compound; case; method; remark; result
the gas-phase ligand exchange Pt(MeCp)(CH3)3 + Al(C2H5)3 → Pt(C2H5)(MeCp)(CH3)2 + Al(C2H5)2(CH3); -; ωB97X-D3(BJ); -; "transition-state entropy at 298 K and 1 bar (relative to the separated reactants, singlet path, step 2 of 2) -241.6 J/(mol K); zero-point contribution to the transition-state enthalpy (relative to the separated reactants, singlet path, step 2 of 2) 13.1 kJ/mol"
the gas-phase reaction WF6 + Si(NH2)(OSiH3)3 → W(NH2)F5 + SiF(OSiH3)3; "second reactant: a molecular model of an amino group on oxide; surface modeled: silicon oxynitride"; ωB97X-D3(BJ); -; "transition-state entropy at 298 K and 1 bar (relative to the separated reactants, singlet path, step 1 of 2) -220.2 J/(mol K); zero-point contribution to the transition-state enthalpy (relative to the separated reactants, singlet path, step 1 of 2) 13.3 kJ/mol"
the gas-phase reaction Ru(C2H5)Cp(CO)2 + Si(OH)(OSiH3)3 → Ru(C2H5)(OH)(CO)2 + Si(OSiH3)3(cyclo[CHCHCHCHCH]); "second reactant: a molecular model of a lone silanol; surface modeled: silica"; ωB97X-D3(BJ); another of the model's groups binds in the highest saddle, which may lie too low; "transition-state entropy at 298 K and 1 bar (relative to the separated reactants, singlet path, step 2 of 2) -253.2 J/(mol K); zero-point contribution to the transition-state enthalpy (relative to the separated reactants, singlet path, step 2 of 2) 6.0 kJ/mol"
gas-phase ligand substitution of PtF6 with SiH3N(CH3)2, giving Pt(N(CH3)2)F5 and releasing SiH3F; -; ωB97X-D3(BJ); -; "transition-state entropy at 298 K and 1 bar (relative to the separated reactants, triplet path, step 2 of 2) -127.3 J/(mol K); zero-point contribution to the transition-state enthalpy (relative to the separated reactants, triplet path, step 2 of 2) -7.7 kJ/mol"
addition channel of the gas-phase WO2Cl2 + HCOOH reaction leading to WO(HCOO)(OH)Cl2; -; ωB97X-D3(BJ); -; "transition-state entropy at 298 K and 1 bar (relative to the separated reactants, singlet path, step 1 of 2) -182.5 J/(mol K); zero-point contribution to the transition-state enthalpy (relative to the separated reactants, singlet path, step 1 of 2) 2.0 kJ/mol"
the gas-phase ligand exchange Rh(CH2CHCH2)3 + TiCl4 → Rh(CH2CHCH2)2Cl + Ti(CH2CHCH2)Cl3; -; ωB97X-D3(BJ); -; "transition-state entropy at 298 K and 1 bar (relative to the separated reactants, singlet path, step 1 of 2) -190.2 J/(mol K); zero-point contribution to the transition-state enthalpy (relative to the separated reactants, singlet path, step 1 of 2) 4.7 kJ/mol"
the gas-phase reaction Hf(CH3)2Cp2 + HOSiH2OSiH2OH → Hf(OSiH2OSiH2OH)(CH3)2Cp + CpH; "path: direct proton transfer from the second OH; second reactant: a molecular model of a pair of neighbouring silanols; surface modeled: silica"; ωB97X-D3(BJ); -; "transition-state entropy at 298 K and 1 bar (relative to the separated reactants, singlet path, step 1 of 2) -224.3 J/(mol K); zero-point contribution to the transition-state enthalpy (relative to the separated reactants, singlet path, step 1 of 2) -6.9 kJ/mol"
gas-phase ligand exchange Ru(Me-amd)2(CO)2 + BCl3 → Ru(Me-amd)Cl(CO)2 + BCl2N(C(CH3)(NCH3))(CH3); Me-amd: N,N'-dimethylacetamidinate; ωB97X-D3(BJ); -; "transition-state entropy at 298 K and 1 bar (relative to the separated reactants, singlet path, step 2 of 2) -214.8 J/(mol K); zero-point contribution to the transition-state enthalpy (relative to the separated reactants, singlet path, step 2 of 2) 9.5 kJ/mol"
metathesis reaction WO2Cl2 + In(CH3)3 → WO2(CH3)Cl + In(CH3)2Cl in the gas phase; -; ωB97X-D3(BJ); -; "transition-state entropy at 298 K and 1 bar (relative to the separated reactants, singlet path) -188.2 J/(mol K); zero-point contribution to the transition-state enthalpy (relative to the separated reactants, singlet path) 4.9 kJ/mol"
gas-phase reaction Hf(CH3O)(MeCp)2(CH3) + cyclo[CH2SiH2CH2SiH2] → Hf(CH2SiH2CH2SiH2OCH3)(MeCp)2(CH3); "second reactant: a molecular model of a carbosilane ring of two Si; surface modeled: a low-k organosilicate"; ωB97X-D3(BJ); -; "transition-state entropy at 298 K and 1 bar (relative to the separated reactants, singlet path) -238.5 J/(mol K); zero-point contribution to the transition-state enthalpy (relative to the separated reactants, singlet path) 17.1 kJ/mol"
gas-phase silylation Ni(dmap)2 + Si2H6 → Ni(SiH3)(dmap) + SiH3OCH(CH2N(CH3)2)(CH3); dmap: 1-dimethylamino-2-propoxide; ωB97X-D3(BJ); -; "transition-state entropy at 298 K and 1 bar (relative to the separated reactants, triplet path) -177.1 J/(mol K); zero-point contribution to the transition-state enthalpy (relative to the separated reactants, triplet path) 8.4 kJ/mol"